Calculated properties

formula; symmetry; system; method; remark; result; observed
(001) monoclinic Co2Cu surface; P2/m; 12.1 Å thick; MACE-MPA-0 (machine-learned potential); -; surface formation energy 1.5 J m⁻²; -
Co3Ni3Sb2; P4mm; Cu substituting for Ni (next to 4 Co, 4 Ni and 4 Sb), 8.33% Cu; DFT (PBEsol); -; "cell length a 3.677 Å; cell parameter along the c axis 7.290 Å; mean dopant–neighbour distance over the 12 closest atoms 2.604 Å; lattice volume change on a per-atom basis 0.410 %"; -
rhombohedral GeBiSbSe4; R3m; freestanding sheet, 2L; DFT-LDA; doubtful; workfunction 4.5 eV; -
(11-20) hexagonal ordered W0.5Mo0.5N surface; P-6m2; 8.5 Å thick; DFT (PBE); -; electronic density of states near the Fermi level (within about 0.2 eV) 0.519 states/eV per atom; -
(100) tetragonal ZrAl3 surface; -; 10.0 Å thick; DFT (PBEsol); -; workfunction 4.3 eV; ZrAl3 (phase not stated): work function = 3.31 eV (1400 K, approximate)
Pb2SSe; P3m1; (11-20) surface, 4.2 Å film; hybrid DFT (HSE06); -; IP 5.1 eV; -
HfZrCN; R3m; (11-20) surface, 8.2 Å film; SevenNet-l3i5 (machine-learned potential); -; surface formation energy 2.7 J m⁻²; -
(100) orthorhombic In3NAs2 surface; Imm2; 4.0 Å thick; DFT (PBE); doubtful: it includes the strain energy of another functional's geometry; surface formation energy 0.4 J m⁻²; -
(11-20) rhombohedral ordered In0.5Al0.5Sb surface; R3m; 4.5 Å thick; DFT (PBEsol); -; IP 5.0 eV; -
rhombohedral GeSb2S4; R3m; -; rev-vdW-DF2; -; "cell length a 3.864 Å; cell parameter along the c axis 37.67 Å"; -
hexagonal HfMoN2; P-6m2; neutral V_Mo, 36-atom simulation cell, with respect to the elemental phases; revPBE; doubtful: it includes the strain energy of another functional's geometry; energy of formation -1.0 eV; -
(100) tetragonal LaCuOSe surface; P4/nmm; 8.0 Å thick; DFT-LDA; -; computed band gap 1.3 eV; bulk LaCuOSe (tetragonal, P4/nmm): band gap = 2.82 eV (direct)
rhombohedral MgCdGa4O8; R3m; -; GFN1-xTB (tight binding); -; V/N 11 Å3/atom; -
monoclinic HfSnO4; P2_1/m; -; HSE06@PBE; -; computed smallest valence-to-conduction band gap at the same k-point 4.384 eV; -
rhombohedral AlIn3Sb3As; R3m; -; DFT (PBEsol); -; "polycrystalline shear modulus in the Voigt-Reuss-Hill approximation 22.22 GPa; isotropic Young's modulus in the Voigt–Reuss–Hill (VRH) scheme 57.53 GPa; highest Γ-point phonon frequency of the simulation cell 303.5 cm^-1; mixing energy relative to In4Sb3As and Al4Sb3As in the P-43m structure 5.790 meV/atom; Poisson's ratio (Voigt–Reuss–Hill average) 0.295; Vickers hardness H_V from an empirical formula 3.355 GPa"; -
(001) α-PbF2 surface; -; 11.5 Å thick; DFT (PBEsol); -; electron affinity (EA) 2.1 eV; -